With PET-MAD-S 1.6 (machine-learned potential), we obtain for a neutral Ag vacancy (next to 8 Ag and 4 Au) in AuAg2 in I41/amd (24-atom cell, Ag-rich) an E_f of 0.82 eV. Calculations on the (110) face of wolframite-type MgMoO4 (10.9 Å thick film) with GGA-PBEsol yield an electron affinity of 4.65 eV. With r²SCAN+D4, we obtain for the (311) face of cuprite Cu2O (7.6 Å thick film) (remark: doubtful: it includes the strain energy of another functional's geometry) a γ_surf of 1.47 J m⁻². Calculations on the (10-10) face of MgCuSb in P63mc (3.7 Å thick film) with r²SCAN+SOC yield an average DOS within approximately ±0.2 eV of the Fermi level of 0.236 states/eV per atom. Calculations on Mg2YCu9 in R-3m with GGA-PBEsol yield a bulk modulus B0 of 115 GPa. Calculations on Nb2RhAl3 in P63/mmc with PET-MAD-S 1.6 (machine-learned potential) yield an elastic tensor component C44 of 107.0 GPa, a Voigt-Reuss-Hill Poisson ratio ν_VRH of 0.241, a longitudinal wave speed cL in a polycrystal of 6.725 km s⁻¹, a transverse sound velocity vt of the polycrystalline aggregate of 3.929 km s⁻¹ and a Debye temperature ΘD from the average sound velocity of 521.8 K. With r²SCAN+D3(BJ), we obtain for the (100) face of Cu2Ge3O8 in C2/m (4.8 Å thick film) (remark: not the ground state) an electron affinity of 5.92 eV. With GGA-PBEsol, we obtain for CuAgZnSiSe2Te2 in C2 an atomic volume of 24.8 Å³ per atom. Calculations on a sulfur-on-nitrogen substitution (S_N) (site 7 of 7) in Zr4V3N7 in R3m (14.3% S-doped) with r²SCAN+rVV10 yield a degree of spin polarisation around EF of 49.38 % and a highest spin magnetic moment among all atomic sites of 1.766 Bohr magnetons. With r²SCAN, we obtain for the (100) face of In5PAs4 in I4/mmm (7.9 Å thick film) a mean distance to the closest neighbouring atom of 2.689 Å, a slab thickness between the outermost nuclei of 6.400 Å and a shortest nearest-neighbor distance of 2.598 Å. Calculations on a (001) slab of Pd2Ni (~12 Å thick ({110} of the parent cubic lattice)) with GGA-PBEsol yield a unit-cell edge length a of 2.692 Å, a b-axis lattice constant of 3.667 Å, a mean distance to the closest neighbouring atom of 2.605 Å and a z_max − z_min of the atomic positions of 10.67 Å. Calculations on AlTaSe2S2 in P-1 with SevenNet-0 (machine-learned potential) (remark: doubtful: it includes the strain energy of another functional's geometry) yield an excess enthalpy over a mechanical mixture of P2/m AlTaS4 and P2/m AlTaSe4 of 5.984 meV per atom.